We ran r²SCAN on V$_{\mathrm{N}}$-mediated O$_{\mathrm{N}}$ diffusion in c-boron nitride (path: the lowest for long-range travel, charge +2) (remark: the pair may not be bound; a rival form or path lies close; not checked against measurements) and found that its migration volume (positive if pressure raises the barrier) is 5.5 Å3, its dE_m/dε for in-plane biaxial strain, (001) plane (ε > 0 in tension, min. over orientations) is -400 meV/%, its strain derivative of the migration barrier for biaxial strain in the (001) plane (tensile positive), maximum over orientations is 26 meV/%, its lower limit over orientations of the slope of hopping barrier versus tensile strain, uniaxial loading along [110] is -218 meV/% and its maximum strain derivative of the migration barrier over orientations, uniaxial stress along [110] (tensile strain positive) is 155 meV/%.
We ran HSE06 on V$_{\mathrm{Si}}$-mediated As$_{\mathrm{Si}}$ diffusion in 3C-silicon carbide (path: the lowest for long-range travel, charge 0) (remark: a rival form or path lies close; not checked against measurements) and found that its migration volume (positive if pressure raises the barrier) is 10.5 Å3, its dE_m/dε for in-plane biaxial strain, (001) plane (ε > 0 in tension, min. over orientations) is -302 meV/%, its strain derivative of the migration barrier for biaxial strain in the (001) plane (tensile positive), maximum over orientations is -40 meV/%, its lower limit over orientations of the slope of hopping barrier versus tensile strain, uniaxial loading along [110] is -162 meV/% and its maximum strain derivative of the migration barrier over orientations, uniaxial stress along [110] (tensile strain positive) is 50 meV/%.
We ran HSE06 on Ni hopping between interstitial positions in calcium fluoride (CaF$_{2}$) [Fm$\bar{3}$m] (path: the lowest for long-range travel, charge +2) (remark: a rival form or path lies close; not checked against measurements) and found that its migration volume (positive if pressure raises the barrier) is 12.6 Å3.
We ran PBEsol on vacancy-mediated vanadium diffusion on the Nb sublattice in body-centered cubic niobium (path: the lowest for long-range travel) (remark: an unconfirmed saddle; this method missed its lab check) and found that its migration volume (positive if pressure raises the barrier) is 1.3 Å3.